Calculated properties

Compound	Space group	System	Method	Remark	Result
gold copper oxide (AuCuO)	#11	-	DFT (r2SCAN)	-	mass density 10.13 g/cm^3; average nearest-neighbor distance ⟨dNN⟩ 1.917 Å; lattice parameter a 4.523 Å; b lattice parameter 6.457 Å; c-axis length 6.235 Å; lattice parameter β (conventional cell) 95.00 °
Ag5Pd3 intermetallic	#38	in the Ag5Cu3 lattice	DFT (r2SCAN)	-	density of electronic states g(E) within roughly 0.2 eV on either side of the Fermi level 0.349 states/eV per atom
RuCu5Pd3	Imm2	-	WC	-	computed band gap 0.00 eV
silver arsenate	#218	under biaxial strain of -3% in the (001) plane, other dimensions fixed	WC	-	density of electronic states g(E) within roughly 0.4 eV on either side of the Fermi level 0.295 states/eV per atom
Al5N2P2As	#119	-	PET-OMat-S (machine-learned potential)	-	min. optical phonon freq. at Γ (imag. as negative) 88.29 1/cm
1T-zirconium ditelluride	#164	-	r2SCAN+D3(BJ)	-	density of electronic states g(E) within roughly 0.2 eV on either side of the Fermi level 0.227 states/eV per atom; mean magnitude of the group velocity on the Fermi surface 3.912 10⁵ m/s
Be2HgZn2Se5	R3m	-	hybrid DFT (HSE06)	-	computed band gap 1.55 eV
Co7Ni2	P-31m	-	v2-sregTM	-	computed band gap 0.00 eV
SrClI	#12	-	PBEsol+D3(BJ)	doubtful	electron effective mass 0.65 m_0
CrRu5	Cmmm	-	MACE-MPA-0 (machine-learned potential)	-	volume 13.7 Å^3/atom
CClN	Pmmn	at 4.5 GPa	rVV10	-	min. optical phonon freq. at Γ (imag. as negative) 106.2 1/cm
HgZn2Cd2STe4	P1	-	DFT (r2SCAN)	-	volume 30.2 Å^3/atom
Cd3SSe2	#156	+1.2% [0001] uniaxial strain	DFT (r2SCAN)	-	lattice parameter a 4.266 Å; c-axis length 21.21 Å; mass density 5.238 g/cm^3; average nearest-neighbor distance ⟨dNN⟩ 2.606 Å; smallest first-neighbour distance of selenium 2.643 Å; longest center-to-vertex distance in the Se coordination polyhedron 2.673 Å
Rb4Al5In	Imm2	-1% biaxial strain in the (001) plane	DFT (r2SCAN)	-	strain-induced change in total energy 1.270 meV/atom; average in-plane stress (tensile positive) -0.611 GPa
In3Al5As3Sb5	R3m	-	rVV10	doubtful: it includes the strain energy of another functional's geometry	formation energy per atom -0.17 eV/atom
Co2NiGa3	P4/mmm	-1% biaxial strain in the (001) plane	DFT (r2SCAN)	-	lattice parameter a 2.749 Å; c-axis length 9.229 Å; mass density 9.181 g/cm^3; average nearest-neighbor distance ⟨dNN⟩ 2.472 Å; smallest first-neighbour distance of gallium 2.462 Å; longest center-to-vertex distance in the Ga coordination polyhedron 3.167 Å